Computed values

| compound | case | method | remark | thermochemical threshold energy at 0 K [eV] |
|---|---|---|---|---|
| gas-phase dissociative ionization e⁻ + YCl2(NHtBu) → YCl2 + NHtBu⁺ (rearranged) + 2 e⁻ | - | CCSD(T)//ωB97X-D3(BJ) | not checked against measurements | 9.23 |
| gas-phase dissociative ionization e⁻ + Ti(OMe)4(NHMe2) → Ti(OMe)4⁺ + HNMe2 + 2 e⁻ | - | PBE0-D3(BJ)//ωB97X-D3(BJ) | not checked against measurements | 9.23 |
| gas-phase dissociative ionization e⁻ + MnCp(CO)2(NCMe) → MnCp(CO)(NCMe)⁺ + CO + 2 e⁻ | NCMe: acetonitrile | PBE0-D3(BJ)//ωB97X-D3(BJ) | not checked against measurements; a ground state's spin is unsure | 6.91 |
| gas-phase dissociative ionization e⁻ + Cu(nacnac)(N2) → Cu(N2)⁺ + nacnac + 2 e⁻ | nacnac: N,N'-dimethyl-2,4-pentanediiminato | r²SCAN-D4//ωB97X-D3(BJ) | not checked against measurements | 11.52 |
| the gas-phase ion-pair formation e⁻ + Co(C2Me2)(CO)2(NO) → Co(CO)2(NO)⁻ + MeC≡CMe⁺ + e⁻ | C2Me2: 2-butyne | B2GP-PLYP-D3(BJ)//ωB97X-D3(BJ) | not checked against measurements | 8.83 |
| the gas-phase dissociative electron attachment e⁻ + La(OEt)3 → La(OEt)2⁻ + OEt | - | r²SCAN-D4//ωB97X-D3(BJ) | not checked against measurements; a structure keeps a stray imaginary mode | 3.88 |
| gas-phase dissociative ionization e⁻ + SiF3(OSiMe3) → SiF3⁺ + OSiMe3 + 2 e⁻ | - | CCSD(T)//ωB97X-D3(BJ) | not checked against measurements | 15.47 |
| gas-phase dissociative ionization e⁻ + Hf(CF3)(NMe2)3 → Hf(NMe2)3 + CF3⁺ + 2 e⁻ | - | ωB97M-V//ωB97X-D3(BJ) | not checked against measurements | 12.82 |
| gas-phase ion-pair formation e⁻ + MoCl3(NCMe)2 → MoCl3(NCMe)⁻ (rearranged) + MeCN⁺ + e⁻ | NCMe: acetonitrile | PBE0-D3(BJ)//ωB97X-D3(BJ) | not checked against measurements | 10.34 |
| gas-phase dissociative electron attachment e⁻ + SbH2(NEt2) → SbH(NEt2) + H⁻ | - | B2GP-PLYP-D3(BJ)//ωB97X-D3(BJ) | not checked against measurements | 2.01 |
| gas-phase ion-pair formation e⁻ + SnMe(NMe2) → SnMe⁻ + NMe2⁺ (rearranged) + e⁻ | - | B2GP-PLYP-D3(BJ)//ωB97X-D3(BJ) | not checked against measurements | 7.68 |
| gas-phase dissociative electron attachment e⁻ + Rh(iPr-amd)(C2H4) → Rh(C2H4) + iPr-amd⁻ | iPr-amd: N,N'-diisopropylacetamidinato | PBE0-D3(BJ)//ωB97X-D3(BJ) | not checked against measurements | 1.33 |
| gas-phase dissociative ionization e⁻ + MnCp(CO)(PH3) → MnCp(PH3)⁺ + CO + 2 e⁻ | - | ωB97M-V//ωB97X-D3(BJ) | not checked against measurements; a ground state's spin is unsure | 6.11 |
| gas-phase dissociative electron attachment e⁻ + Mg(EtCp)F → Mg(EtCp) + F⁻ | - | ωB97M-V//ωB97X-D3(BJ) | not checked against measurements | 2.81 |
| gas-phase dissociative ionization e⁻ + ScEt2(NH2) → ScEt(NH2) + C2H5⁺ + 2 e⁻ | - | r²SCAN-D4//ωB97X-D3(BJ) | not checked against measurements | 11.01 |
| the gas-phase ion-pair formation e⁻ + GaCl2(iPr-amd) → GaCl(iPr-amd)⁺ + Cl⁻ + e⁻ | iPr-amd: N,N'-diisopropylacetamidinato | PBE0-D3(BJ)//ωB97X-D3(BJ) | not checked against measurements | 6.85 |